Calculated properties

We ran scalar-relativistic PBE0 on an isolated pair of neutral V and I atoms (lowest electronic state found, classical scattering by the repulsive part of the potential, by centre-of-mass energy) (remark: not checked against measurements) and found that its momentum-transfer cross section (at 100 eV) is 4.75 Å², its momentum-transfer cross section (at 300 eV) is 2.91 Å², its momentum-transfer cross section (at 1000 eV) is 1.49 Å² and its momentum-transfer cross section (at 3000 eV) is 0.768 Å².
We ran harmonic transition-state theory on rev-vdW-DF2 on the reaction SiH3* → SiH2* + H* on Si-terminated NiSi2(111) (remark: this method missed its lab check on barriers) and found that its log10 of the forward rate constant in s⁻¹ (200 °C) is 4.7, its log10 of the forward rate constant in s⁻¹ (300 °C) is 6.0, its log10 of the forward rate constant in s⁻¹ (400 °C) is 6.9 and its log10 of the backward rate constant in s⁻¹ (300 °C, per site at unit coverages) is 7.1.
When Y5Si3H in P63/mcm (r2SCAN-relaxed structure) is calculated with r2SCAN with spin–orbit coupling + Boltzmann transport with a constant mean free path (remark: not checked against measurements; a lower, magnetic state may exist), the transverse orbital magnetoresistance Δρ/ρ (averaged over three axes, with field times mean free path at 100 T nm) is 3.4 %, the transverse orbital magnetoresistance Δρ/ρ (averaged over three axes, with field times mean free path at 1000 T nm) is 72 %, the longitudinal orbital magnetoresistance Δρ/ρ (averaged over three axes, with field times mean free path at 100 T nm) is 0.63 % and the longitudinal orbital magnetoresistance Δρ/ρ (averaged over three axes, with field times mean free path at 1000 T nm) is 13 %.
When SiH3Cl + SiH4 → Si2H6 + HCl (silylation, gas phase) is calculated with CCSD(T)//ωB97X-D3(BJ) (remark: not checked against measurements), the reaction enthalpy at 298 K is 87.7 kJ/mol.